gaseous Ni(NH3), name: amminenickel by G0W0@ωB97X-D3(BJ)//ωB97X-D3(BJ) (remark: not checked against measurements; a ground state's spin is unsure; spin-contaminated) -> negative of the energy of occupied level 7 relative to vacuum, counted from the highest, degenerate levels grouped 13.4 eV, negative of the energy of occupied level 8 relative to vacuum, counted from the highest, degenerate levels grouped 13.5 eV, negative of the energy of occupied level 9 relative to vacuum, counted from the highest, degenerate levels grouped 18.0 eV, negative of the energy of occupied level 10 relative to vacuum, counted from the highest, degenerate levels grouped 29.1 eV
gaseous CClBr, name: bromochloromethylene by G0W0@ωB97X-D3(BJ)//ωB97X-D3(BJ) (remark: not checked against measurements) -> negative of the energy of occupied level 7 relative to vacuum, counted from the highest, degenerate levels grouped 25.3 eV, negative of the energy of occupied level 8 relative to vacuum, counted from the highest, degenerate levels grouped 28.0 eV